Crystal	Space group	Functional	Result
Mg$_{2}$HfZr$_{4}$	Cmmm	r²SCAN	mean atoms-in-molecules (AIM) charge on Mg 0.47 e; mean atoms-in-molecules (AIM) charge on Hf -0.34 e; mean atoms-in-molecules (AIM) charge on Zr -0.15 e
K$_{3}$Ce$_{3}$PaS$_{8}$	R$\bar{3}$m	r²SCAN+rVV10	mean atoms-in-molecules (AIM) charge on K 0.82 e; mean atoms-in-molecules (AIM) charge on Ce 1.89 e; mean atoms-in-molecules (AIM) charge on Pa 2.23 e; mean atoms-in-molecules (AIM) charge on S -1.29 e
Sc2Pd2Ga3Al	Cm	r²SCAN	mean atoms-in-molecules (AIM) charge on Sc 1.57 e; mean atoms-in-molecules (AIM) charge on Pd -1.72 e; mean atoms-in-molecules (AIM) charge on Ga -0.32 e; mean atoms-in-molecules (AIM) charge on Al 1.26 e
Ac$_{2}$NpPuN$_{6}$	P2$_{1}$/c	r²SCAN	mean atoms-in-molecules (AIM) charge on Ac 2.13 e; mean atoms-in-molecules (AIM) charge on Np 2.29 e; mean atoms-in-molecules (AIM) charge on Pu 2.17 e; mean atoms-in-molecules (AIM) charge on N -1.45 e
HfTiNi$_{2}$Cu$_{2}$Ga$_{2}$	P$\bar{4}$m2	r²SCAN	mean atoms-in-molecules (AIM) charge on Hf 1.54 e; mean atoms-in-molecules (AIM) charge on Ti 1.37 e; mean atoms-in-molecules (AIM) charge on Ni -0.83 e; mean atoms-in-molecules (AIM) charge on Cu -0.51 e; mean atoms-in-molecules (AIM) charge on Ga -0.12 e
ScO$_{2}$	C2/m	r²SCAN	mean atoms-in-molecules (AIM) charge on Sc 2.10 e; mean atoms-in-molecules (AIM) charge on O -1.05 e
Cs$_{3}$AcO$_{3}$	Imma	r²SCAN+rVV10	mean atoms-in-molecules (AIM) charge on Cs 0.76 e; mean atoms-in-molecules (AIM) charge on Ac 2.11 e; mean atoms-in-molecules (AIM) charge on O -1.46 e
Mg3Ni3PtO8	R-3m	r²SCAN+U	mean atoms-in-molecules (AIM) charge on Mg 1.75 e; mean atoms-in-molecules (AIM) charge on Ni 1.30 e; mean atoms-in-molecules (AIM) charge on Pt 1.44 e; mean atoms-in-molecules (AIM) charge on O -1.33 e